Calculated properties

When an O atom (bonded to 1 In, 1 Ga and 1 Zn at 1.84 to 2.09 Å) in amorphous oxide with a metal composition of In:Ga:Zn = 2:1:1 (quenched sample no. 3, free of defects) is calculated with HSE06 on r²SCAN geometries (remark: such values missed their lab check; a learned potential made the glass), the ¹⁷O NMR quadrupolar coupling parameter C_Q is 5.95 MHz.
When one substitutional iodine atom on the titanium sublattice 2.8 Å beneath the Si/Ti-terminated (131) facet of TiSi₂ in the C54 structure (off-site relaxation of I, indices for a cell with a < b < c) is calculated with r²SCAN+rVV10 on rescaled rev-vdW-DF2 geometries (remark: the same calculation in rev-vdW-DF2 missed its lab check on pure metals; a host atom moved far off its site; metastable, as a structure with a displaced host atom lies over 1 eV lower; reference state: metastable, as a structure with a displaced host atom lies lower), the segregation energy relative to the equivalent site 4.6 Å below the surface (negative if this site is favored) is -0.60 eV.
When Ni substituting for Sc at the Σ5 (210)[001] symmetric tilt grain boundary in L12 Al3Sc (0.89 solute atoms per nm²) is calculated with LAK + Landauer transport (remark: the same calculation in r2SCAN missed its lab check on pure metals' clean boundaries; may not be converged), the solute contribution to the specific grain boundary resistance is 0.31 fΩ m², the resistance-area product is 1.87 fΩ m², the ⟨R⟩, average electron reflection probability is 51.8 % and the Landauer conductance per unit cross-sectional area is 0.2767 ×10¹⁵ S/m².
When gaseous RuH2(CO)4⁺ (doublet, rearranged, cation of: tetracarbonyldihydridoruthenium) is calculated with ωB97X-D3(BJ), the Hirshfeld charge on Ru is 0.34 e, the q_Hirshfeld per H atom is 0.06 e, the Hirshfeld ρs(Ru) is 0.79 and the Hirshfeld ρs per H atom is 0.03.
When a pair of neutral Ti and Fe atoms in vacuum (for the lowest state found, signed by the polarity of the iron end) is calculated with scalar-relativistic r²SCAN, the permanent dipole moment (PDM) at R = 0.5 Å is -1.30 D, the permanent dipole moment (PDM) at R = 0.6 Å is 1.73 D, the permanent dipole moment (PDM) at R = 0.7 Å is -0.87 D, the permanent dipole moment (PDM) at R = 0.8 Å is -1.95 D, the permanent dipole moment (PDM) at R = 0.9 Å is -2.36 D and the permanent dipole moment (PDM) at R = 1 Å is -2.43 D.
We ran RPBE//rev-vdW-DF2 on adsorbed Mo(CO)₆ on Si-terminated tetragonal MoSi₂(112) (remark: the same calculation in rev-vdW-DF2 missed its lab check; some starts fell apart, so it may be short-lived) and found that its adsorption energy E_ads (negative = bound) is 1.01 eV and its ΔE_form (ref. Mo(s), CH₄(g), H₂O(g), H₂(g)) is 12.77 eV.
We ran r²SCAN+rVV10 on the reaction O-[C5H13O2Si]* + Hf(MeCp)2Me(OMe) → O-Hf(MeCp)2(OMe)* + [C5H13O2Si]Me* (Hf(MeCp)2Me(OMe) = methoxo(methyl)bis(methylcyclopentadienyl)hafnium) at a full inhibitor layer of trimethoxy(propyl)silane (bound by Si(nPr)(OMe)3 + H* → SiC5H13O2* + CH4O; 2.5 per nm²), less one molecule per cell, on a-HfO₂ (6.7 OH/nm²) (A = 1.19 nm² per cell) (remark: not checked against measurements; a spectator ligand has slipped on or left its metal; one patch of a glass that a learned potential made) and found that its reaction energy with the products still adsorbed, referenced to the separated reactants is 0.05 eV.
We ran ωB97M-V/SMD//B3LYP-D4 with 12 explicit outer waters plus a DLPNO-CCSD(T) correction found without them on the dissociation of aqueous C₆H₆N₃⁺ into H⁺ and C₆H₅N₃ (ligand, in any protonation state: benzotriazole) (remark: the method's mean absolute error on like measurements is 1.0 log units) and found that its dissociation constant (pKa, 25 °C) is -0.5.
When the reaction GaMe3 → C3H8Ga* + H* (by C-H scission; GaMe3 = trimethylgallium) at a full inhibitor layer of butanethiol (bound by BuSH → C4H9S* + ½ H2; 5.9 per nm²) on bare Mo(110) surface (A = 1.54 nm², P = 10 Pa) is calculated with transition-state theory on r²SCAN+rVV10 (remark: not checked against measurements; an unconfirmed saddle; with estimated vibrations), the Arrhenius Ea of the reaction from the adsorbed state at 250 °C is 2.24 eV, the log10(ν / s⁻¹) of the reaction out of the adsorbed state at 250 °C is 10.9, the base-10 logarithm of the unimolecular rate constant from the adsorbed state in s⁻¹ at 250 °C is -10.7, the base-10 logarithm of the reverse rate coefficient in s⁻¹ at 250 °C is 3.2 and the decadic logarithm of the reaction probability per incident molecule at 250 °C is -23.9.
When the rutile phase of TiO₂ ((101) film at 0% biaxial strain, space group P42/mnm, the ideal rutile cell's axes, single domain at 0 K and fixed strain) is calculated with LDA (remark: the same calculation in r2SCAN+rVV10 missed its lab check; undoped rutile TiO2 comes out much too soft), the cross-plane relative permittivity εr from the D–E chord between ±1 MV/cm is 238, the out-of-plane induced polarization at 1 MV/cm is 20.98 μC/cm² and the capacitive energy density at 1 MV/cm (E ⊥ film plane) is 9.41 J/cm³.
We ran r²SCAN-D4/SMD//B3LYP-D4 on the aqueous cleavage of the Si-N bond of Si(NH2)2F-NHSiH3 (a cluster model of silicon nitride) by HF2⁻ (4 further explicit waters, etchant at 1 mol/L, associative path) (remark: this method missed its lab check) and found that its G(product complex) − G(separated reactants) at 25 °C is -65.4 kJ/mol.
When the Σ33 (225)[1-10] symmetric tilt grain boundary in rock-salt MgO is calculated with HSE06 (remark: not checked against measurements), the work of separation is 2.15 J/m2.
When the elementary step SiHBr* + * → SiH* + Br* on tetragonal WSi₂(112) with Si termination is calculated with rev-vdW-DF2 (remark: this method missed its lab check; the surface itself rearranges), the activation energy (Ea) relative to the adsorbed reactant state is 0.13 eV.
When an extra Ru atom in hydrogenated amorphous silicon carbonitride (SiCN:H) with 21% H (Fermi level at mid-gap) is calculated with r2SCAN (remark: not checked against measurements; the glass is a bond-switching model; the guest binds to a flaw of the glass in some cells), the ground-state charge state is 0.00 e.
When a 2-atom Co cluster on clean beta-phase Si₃N₄(0001) (putative global minimum, unreacted with the surface) is calculated with rev-vdW-DF2 (remark: the same calculation in r2SCAN+rVV10 missed its lab check; the surface is metastable, as it has a lower form), the average adatom–adatom binding energy per atom of the cluster, isolated-adatom reference (positive = attractive) is 0.02 eV, the detachment energy of one atom to an isolated adatom is 0.03 eV, the formation energy per atom with respect to bulk metal is 0.63 eV and the binding energy per atom relative to free atoms (positive = bound) is 4.54 eV.
We ran PBEsol + Landauer transport on the fcc Cu(111) / 4 atomic planes of fcc Al(111) / fcc Cu(111) junction (listed from the bottom up, matched at 9:7:9 surface cells, strained by up to 1%, each crystal's close-packed rows turned from the last one's by 19° then 19°, the two leads aligned) (remark: the same calculation in r2SCAN missed its lab check on sharp joins of pure metals; an idealized interface) and found that its resistance-area product is 0.183 fΩ m², its ⟨R⟩, average electron reflection probability is 16.9 % and its Landauer conductance per unit cross-sectional area is 0.9228 ×10¹⁵ S/m².
When substitutional Na on the Ga site (Na_{Ga}) in beta-gallium oxide (space group C2/m, No. 12) (4i Wyckoff site, 6 O neighbours, mean distance 1.99 Å) is calculated with r²SCAN with HSE06 band edges + a polaron self-interaction correction (remark: the host's gap may be too narrow; the carriers probably lie mostly on the host's atoms), the (1-/2-) thermodynamic transition level above the valence band edge is 1.90 eV and the (1-/2-) thermodynamic transition level below the conduction band edge is 2.30 eV.
We ran r2SCAN on a Ge vacancy (V_{Ge}) in alpha-quartz germanium dioxide (space group P3₁21, No. 152) (charge state 0) and found that its net atomic charge from Bader analysis for one O atom 4.0 Å from the center of the defect is -1.24 e, its net atomic charge from Bader analysis for one O atom 4.1 Å from the center of the defect is -1.26 e and its net atomic charge from Bader analysis for one O atom 5.7 Å from the center of the defect is -1.26 e.
We ran r²SCAN+rVV10 on a substrate-free film of 2 cation layers cut parallel to (0001) from a wurtzite-type ZnO crystal (P63mc) (2×2 lateral supercell (A = 36 Å²), F⁻ anions added on the positive polar face and H⁺ cations on the negative one, 2 per face) (remark: not checked against measurements) and found that its average bond length in cation layer 1 from the positive polar surface is 2.021 Å and its average bond length in cation layer 2 from the positive polar surface is 1.962 Å.
We ran r2SCAN on N on O's site in amorphous Ga-Zn oxide (Ga:Zn = 2:1) (at an O site originally bonded to Ga at 1.89 Å, Ga at 1.93 Å, Ga at 1.96 Å, Fermi level at the conduction band minimum, against ½N2 and ½O2) (remark: a learned potential made the glass; not checked against measurements, and a related check on crystals missed; a single hole may be bound too weakly; one site in one model) and found that its energy of formation for charge state 0 is 4.57 eV.
When the reaction PH2(tBu) → C4H10P* + H* (by P-H scission, with the H going to the surface's O, opening one of the surface's Si-O bonds; PH2(tBu) = (tert-butyl)phosphine) on dehydrated surface of amorphous SiO₂ bearing strained, exposed Si centers and 1.4 free OH groups per square nanometer (A = 1.45 nm², P = 10 Pa) is calculated with transition-state theory on optB88-vdW//r²SCAN+rVV10 (remark: r2SCAN+rVV10 missed its lab check on sticking probabilities; one patch of a glass that a learned potential made; the product can fall back, so it assumes a further step that takes 1 s; the slab has a lower form), the common logarithm of the net per-site reaction rate in s⁻¹ at 150 °C, competition from other reactions ignored is 0.9, the common logarithm of the net per-site reaction rate in s⁻¹ at 250 °C, competition from other reactions ignored is -0.5, the common logarithm of the net per-site reaction rate in s⁻¹ at 350 °C, competition from other reactions ignored is -2.5 and the common logarithm of the net per-site reaction rate in s⁻¹ at 450 °C, competition from other reactions ignored is -4.0.
When a Ga atom (bonded to 4 O; 3.12 Å from the defect) at an O vacancy holding one H (charge -1; as H on metal; the missing O was bonded to 2 In and 1 Ga; nearest metals Ga at 1.9 Å, In at 2.0 Å, In at 2.2 Å, Zn at 3.3 Å and Zn at 3.4 Å) in underdense amorphous InGaZnO₄ of density 4.75 g/cm³ is calculated with r2SCAN (remark: such values missed their lab check; a learned potential made the glass; the structure isn't a minimum in HSE06; metals trap two of the electrons, and in HSE06 such forms are almost never as stable as charge +1), the NQCC C_Q for Ga-71 is -12.6 MHz and the EFG asymmetry parameter η is 0.60.
We ran rev-vdW-DF2 on r²SCAN+rVV10 geometries on the reaction Si-N + NH3 → Si-NH2 + H-N of one molecule with one Si-N bond in amorphous Si2N2O (at the bond with the lowest transition state found) (remark: barely checked against measurements; a learned potential made the glass; probably about 0.2 eV too low, to judge by coupled cluster on molecules) and found that its activation energy Ea from the lowest-energy pre-reaction state at the bond is 0.55 eV.
When AlN (wurtzite), Zn content 8.33% and Si content 8.33% of cation sites ((0001) film biaxially strained by 0%, one Al₄₀Zn₄Si₄N₄₈ SQS, P reversal in 48 f.u., lowest path found, path unconstrained) is calculated with r2SCAN (remark: not checked against measurements), the energy barrier for polarization reversal is 87.0 meV per formula unit.